First-principles data

HSE06-D3(BJ) on r2SCAN+rVV10 geometries predicts that a HfS2 monolayer on a polar CuGaP2Se6 monolayer (√3×√3 on 1×1 cells, rotated by 30°, the polar layer strained to fit, the polar layer's dipole towards HfS2, which lies on its side with the Cu) (remark: not checked against measurements) has a vacuum-to-vacuum electrostatic potential step (top minus bottom) of 0.295 V.

optB86b-vdW gives a HfSe2 monolayer on a polar CuBiP2Se6 monolayer (√3×√3 on 1×1 cells, rotated by 30°, the polar layer strained to fit, the polar layer's dipole towards HfSe2, which lies on its side with the Cu) (remark: not checked against measurements) a vacuum-to-vacuum electrostatic potential step (top minus bottom) of 0.204 V.

LDA predicts that monolayer AlInTe3 in the α-In2Se3 structure with atomic sequence Te–Al–Te–In–Te from bottom to top (the polar form is the one with its fourfold metal below, in the reversed form with its fourfold metal above, on the polar form's lattice) (remark: not checked against measurements) has a vacuum-to-vacuum electrostatic potential step (top minus bottom) of 1.101 V.